DFT results

Q: What does SevenNet-0 (machine-learned potential) give for a neutral Ti-on-Pb antisite (site 2 of 3) in Pb3Zr2TiO9 in P3m1 (30-atom cell, from the pure elements)?
A: The E$_{form}$ is -0.89 eV.

Q: What does GGA-PBEsol give for the (100) orthorhombic AgMo$_{6}$ surface in Fmmm, orthorhombic (7.8 Å thick)?
A: The WF is 4.13 eV.

Q: What does WC give for a Sb substitutional on Bi in kusachiite (bismuth cuprate) (1 out of 8) (remark: not the ground state; doubtful: the run may have ended in a false, metastable or unconverged electronic or spin state)?
A: The total spin magnetic moment of the cell is 0.004 Bohr magnetons and the maximum atom-resolved spin moment is 0.001 Bohr magnetons.

Task: estimate the r2SCAN meta-GGA result for a neutral B interstitial in orthorhombic N$_{2}$PZr$_{4}$ in Cmcm, orthorhombic (28-atom supercell).
Answer: max. displacement of host atoms 0.562 Å

Q: What does GGA-PBEsol give for the (11$\bar{2}$0) rhombohedral C$_{2}$Mo$_{2}$V surface in R$\bar{3}$m, rhombohedral (8.9 Å thick)?
A: The surface energy σ is 3.27 J/m².

Task: estimate the HSE06 hybrid DFT result for monoclinic Al$_{7}$Co$_{3}$Ni$_{2}$Pt$_{2}$ in P2/m, monoclinic.
Answer: magnetization M 0.30 μB/atom

Task: estimate the r2SCAN meta-GGA result for rhombohedral AuCs$_{3}$Rb$_{2}$Sb$_{2}$ in R$\bar{3}$m, rhombohedral.
Answer: formation energy -0.62 eV/atom

Q: What does r2SCAN meta-GGA give for the (010) orthorhombic scandium orthotantalate surface in Pmn2$_{1}$, orthorhombic (12.6 Å thick)?
A: The surface energy σ is 0.91 J/m².